Simulation summary

When SrPdSn (Pnma) is calculated with PBE, the E_f is -0.75 eV atom⁻¹.
When Ir5ZrTe2 (No. 139) is calculated with PBE, the E_f is -0.42 eV atom⁻¹.
We ran HSE06 on Au2CsSb (No. 141) and found that its magnetization M is 0.00 μB per atom.
We ran r2SCAN on CoCs4O3 (No. 44) and found that its magnetization M is 0.00 μB per atom.
When Mg2Sr2LiN3 (No. 156) is calculated with r2SCAN, the magnetization M is 0.00 μB per atom.
When OsAgO3 (No. 167) is calculated with r2SCAN, the maximum magnetic moment on an individual atom is 1.02 Bohr magnetons and the saturation magnetization is 0.00 T.
When Lu3Re7B2 (R-3m) is calculated with r2SCAN, the E_f is -0.28 eV atom⁻¹.
When Hg13Mn2Li2O3 (No. 12) is calculated with r2SCAN, the maximum magnetic moment on an individual atom is 3.96 Bohr magnetons, the saturation magnetization is 0.00 T, the modulus of the electron spin polarization P(EF) is 0.0 % and the FM stabilisation energy against the most favourable competing order is -44 meV per magnetic atom.
We ran r2SCAN+U on NaCoF4 (P21/c) and found that its mean atomic volume is 12.5 Å3/atom.
We ran G0W0 with spin-orbit coupling on CsF3 (No. 58) and found that its computed bandgap energy is 6.91 eV.
We ran HSE06 on marcasite-type RuP2 and found that its E_f is -0.83 eV atom⁻¹.
When EuB2O3F2 (No. 185) is calculated with r2SCAN, the E_f is -3.12 eV atom⁻¹.